First-principles data

crystal  symmetry  theory  result
Ag2 Al9 Y3  Immm  r²SCAN  plasma frequency 3.04 eV; rms Fermi velocity 4.96 ×10⁵ m/s; resistivity times mean free path 28.5 ×10⁻¹⁶ Ω m²; lowest plasma frequency 2.43 eV; highest plasma frequency 3.53 eV; resistivity times mean free path along best axis 21.4 ×10⁻¹⁶ Ω m²
SrPd2Ge  R-3m  r²SCAN  nearest neighbours (Pd–Ge) 2.57 Å; nearest neighbours (Sr–Pd) 3.14 Å
Al1 Ca1 Pt2 Ti1  I-4m2  r²SCAN  mean interband ε2 from 800 to 2500 nm 28
Cu1 H3 O7 S1 Tb1  Pnma  r2SCAN+U  quadrupole coupling size (S) 1.25 MHz; highest NQR line (S) 0.623 MHz